1. tetragonal Cs2KMoBrF5 (space group I4mm, #107), +1.5% isotropic strain within the (001) plane: GAM magnetic moment 0.30 Bohr magnetons per atom
2. trigonal WTi2S5Te (space group P3m1, #156): rVV10+SOC magnetic moment 0.01 Bohr magnetons per atom
3. paramontroseite vanadium dioxide (space group Pnma, #62), (001) biaxial strain, ε∥ = +2%, ε⊥ = 0: DFT-PBEsol magnetic moment 0.33 Bohr magnetons per atom
4. cubic dicobalt silicide (space group Fm-3m, #225), -2% isotropic strain within the (001) plane: DFT (LDA) magnetic moment 0.10 Bohr magnetons per atom
5. AlB2-type manganese diboride, +0.75% [1-100] uniaxial strain: MS2 magnetic moment 0.00 Bohr magnetons per atom; vs experiment: unstrained MnB2 (AlB2 type, P6/mmm): saturation moment per atom = 0.0833 μB (bulk magnetic measurements)
6. tetragonal Sr2FeO2F2 (space group I4/mmm, #139), -2.4% [110] uniaxial strain: DFT-PBEsol magnetic moment 0.41 Bohr magnetons per atom
7. tetragonal AgNi2Co3 (space group P4/mmm, #123): DFT-r2SCAN magnetic moment 1.17 Bohr magnetons per atom
8. cubic Hf2MnRu (space group Fm-3m, #225), using the Ta2MnRu cell parameters: DFT-r2SCAN magnetic moment 0.07 Bohr magnetons per atom
9. cubic CaMnCr4Se8 (space group F-43m, #216), +1% [111] uniaxial strain: HISS magnetic moment 1.21 Bohr magnetons per atom
10. triclinic ZrTiV2O8 (space group P1, #1): MVS magnetic moment 0.17 Bohr magnetons per atom
11. tetragonal Tl2MnCl5Br (space group I4mm, #107), using the Cs2MnCl5Br cell parameters: r2SCAN+rVV10 magnetic moment 0.33 Bohr magnetons per atom
12. Nb4V2CN (space group P-3m1): DFT-PBEsol magnetic moment 0.16 Bohr magnetons per atom